Computed values

Crystal	Space group	Case	Method	Remark	Result	experimental value
Zr4SeS	No. 12	-	r2SCAN	doubtful: the average over energy may be far from the value at the Fermi level itself, and can even change the other way	density of states within about 0.4 eV of the Fermi level 0.543 states/eV per atom	-
Mg4RbSb3	No. 166	neutral missing Sb atom (8-fold site), 32-atom supercell	PBEsol	-	largest spin moment on one atom 0.049 μB	-
MAX-phase GaNb2C	-	Cl on the C site, 1-in-8 replacement	HSE06	-	substitution energy 4.42 eV	-
HgS	No. 62	-	r2SCAN+D3(BJ)	doubtful	formation energy -0.24 eV/atom	HgS (cinnabar (red), P3121): formation enthalpy -13.9 kcal/mol
RaF2	Fm-3m	(110) surface, 11.2 Å film	r2SCAN+D4+SOC	-	electron affinity 0.53 eV	-
NbIr2Cu	-	(100) film, about 8 Å thick ({110} on the underlying tetragonal axes)	rev-vdW-DF2	-	work function 4.90 eV	-
Zr3Hf5N2	No. 15	neutral missing Zr atom (13-fold site), 40-site supercell, all Δμ = 0 relative to the elemental phases	MACE-MPA-0 (machine-learned potential)	-	formation energy 2.55 eV	-
fluorite-type In2Au	-	As on the Au site, 1-in-8 replacement	HSEsol	-	density of states within about 0.4 eV of the Fermi level 0.294 states/eV per atom	-
Ga2Al2AsSb3	C2	Te substituting for As, 1 in 4	r2SCAN	-	lattice constant a 13.50 Å; lattice constant b 6.104 Å; lattice constant c 6.098 Å; mean distance from the doped site to its 4 nearest neighbours 2.739 Å; change in volume per atom 2.598 %	-
AlInAsSb	No. 160	neutral interstitial As, 28-site supercell, all Δμ = 0 relative to the elemental phases	optB88-vdW	doubtful: it includes the strain energy of another functional's geometry	formation energy 2.89 eV	-
Co2Pt6Ni	Fmmm	-	EAM (force field)	-	volume 13.6 Å³/atom	-
W4Mo4CoNi	P1	-	EAM (force field)	-	transverse speed of sound in a polycrystal 2.813 km/s; elastic Debye temperature 377.7 K	-
ZrCaO3	No. 63	(010) surface, 5.2 Å thick	PBEsol	-	ionization energy 3.28 eV	-
delafossite CuYO2	No. 166	Lu on the Y site, 1-in-7 replacement	r2SCAN	-	substitution energy 0.17 eV	-
SnLa4SbSe2	No. 10	neutral missing La atom (next to 1 Sb, 3 Se and 2 Sn), 32-atom supercell	optPBE-vdW	-	density of states within about 0.4 eV of the Fermi level 0.425 states/eV per atom	-
Y2Pt4InGa	P-3m1	(10-10) surface, 3.8 Å film	r2SCAN+D3(BJ)	-	work function 3.66 eV	-